crystal & symmetry & case & functional & remark & result \\
\hline
vanadium(III) nitride & P$\bar{6}$m2, #187 & Li$_\text{i}$ & PBEsol on r2SCAN geometries & not checked against measurements & solution energy of Li relative to bulk Li 3.33 eV \\
niobium disilicide & P6$_{2}$22, #180 & Co$_\text{Si}$, chemical-potential range limited by precipitation of the pure elements or by vacancies forming spontaneously, without other compounds as competing phases & PBEsol on r2SCAN geometries & not checked against measurements & dissolution energy of Co from bulk Co (Nb-rich) 0.60 eV; dissolution energy of Co from bulk Co (Si-rich) 1.59 eV \\
iridium(IV) oxide & P4$_{2}$/mnm, #136 & Bi$_\text{O}$ & RPBE on r2SCAN geometries & not checked against measurements & dissolution energy of Bi with bulk Bi and O$_{2}$ as reference states 7.99 eV \\
Ti$_{2}$CN & I4$_{1}$/amd, #141 & Os$_\text{i}$, ordered alloy & r2SCAN meta-GGA & not checked against measurements & solution energy of Os relative to bulk Os 10.08 eV \\